Simulation summary

Formula  Symmetry  System  Method  Calculated bandgap energy [eV]
Cu2InScO4  C2/m  on the lattice of Cu2InAlO4  HSE06  2.91
monoclinic VNbAs$_2$P$_2$  Cm  -  SOGGA  0.00
tetragonal ordered AgGa$_{0.5}$In$_{0.5}$S$_2$  I-4  -  PBEsol0  2.38
tetragonal Cu$_2$PS$_4$  I-42m  +1.2% isotropic strain within the (001) plane  LDA  0.00
Be6S5O  P31m  +1.6% biaxial strain in the (0001) plane, other dimensions held  HSE06  4.55
PbCd3Se4  I-42m  -  DSH  2.12
hexagonal MgCN$_2$  P6$_3$/mmc  +4.5% shear, axes [1-100] and [0001]  PBEsol  3.58
rhombohedral Lu$_2$AsBi  R-3m  -  HSE06  0.00